Computed values

- beta-TeO3, +3% uniaxial strain along [0001]: DFT (PBEsol) (remark: doubtful) εs 15.2
- ordered LiGaS1.5Se0.5 (No. 5), +2.25% shear strain between [001] and [010]: r2SCAN meta-GGA εs 7.6
- MgBi2O4 (C2/m): r2SCAN meta-GGA εs 27.6
- Sr2ScO3H (No. 107), on the lattice of Sr2AlO3H: r2SCAN meta-GGA εs 12.5
- K2SnWO6 (No. 225): DFT (PBEsol) εs 19.7
- PN2F5 (No. 1): r2SCAN+D3(BJ) (remark: doubtful) εs 2.0
- CuScS2 (No. 122), +2.25% shear strain between [001] and [110]: r2SCAN meta-GGA εs 10.3
- Sr2BiTaO6 (No. 148): DFT (PBEsol) εs 137.8
- In2TiF6 (No. 12), +1.5% shear strain between [001] and [010]: r2SCAN meta-GGA (remark: doubtful: it relaxed to a cell whose proportions differ from the given one's by over 8%) εs 25.9
- LaScO3 (No. 148): DFT (PBEsol) εs 23.1; vs measured: LaScO3 (Pnma): static permittivity = 30 (298 K)
- elpasolite Cs2AgInCl6: DFT (PBEsol) (remark: doubtful) εs 9.9
- Cs2NaScH6 (No. 225): r2SCAN meta-GGA εs 8.6
- Ba2Sr2SbBr5 (Immm): DFT (PBEsol) εs 9.2
- AuAsS2 (No. 2): DFT (PBEsol) εs 22.0
- AgAlS2 (P-4m2), at 1 GPa: r2SCAN meta-GGA εs 7.5
- Mg2SiSe4 (No. 121): r2SCAN+D4 εs 7.0
- GaVO4 (No. 63): DFT (PBEsol) εs 10.9
- ordered Sr0.25Ca0.75O (No. 221), +3% biaxial strain in the (001) plane, other dimensions held: PBEsol+D3(BJ) εs 28.0
- Sr3Ti2ZrO9 (P-3m1), -2.4% biaxial strain in the (0001) plane: r2SCAN meta-GGA εs 162.4
- ordered BaGaTa0.5Nb0.5O5 (No. 2), +1.2% biaxial strain in the (001) plane: r2SCAN meta-GGA εs 30.0
- K3AlGa2Sb3H3 (No. 8): DFT (PBEsol) (remark: doubtful) εs 11.3
- Mg2Zn3CdSe4Te2 (No. 1): DFT (PBEsol) εs 9.8
- Na2LiLu3S6 (C2/m): DFT (PBEsol) εs 17.5
- ordered LiAlSe0.5S1.5 (No. 5): DFT (PBEsol) εs 7.1
- Cs4BeAs2 (R-3m): r2SCAN+D3(BJ)-ATM εs 8.4
- AgAuI2 (No. 194): r2SCAN meta-GGA εs 7.4
- KNa4CuO2Se (No. 123), -1.5% uniaxial strain along [001]: r2SCAN meta-GGA εs 7.3
- YGa3N4 (No. 25), on the lattice of InGa3N4: r2SCAN meta-GGA εs 11.0
- ZnZrF6 (No. 148), +0.8% uniaxial strain along [0001]: r2SCAN meta-GGA εs 6.8
- CaO, +1.6% uniaxial strain along [110]: r2SCAN meta-GGA εs 14.5; vs measured: unstrained CaO (Fm-3m): static permittivity = 11.8 (ceramic, at 1 MHz)
- 2H-ScCuO2, -3% uniaxial strain along [1-100], other dimensions held: r2SCAN meta-GGA εs 11.9
- Ba4Zr3PbO12 (No. 229): DFT (PBEsol) εs 61.5